Simulation summary

Compound; Case; Method; Remark; Energy relative to 4 perovskite SrSnO3 + 1 rock-salt SrO [meV per formula unit]
RP Sr5Sn4O13; at zero stress; HSE06 on r2SCAN+rVV10 geometries; not checked against measurements; -163.1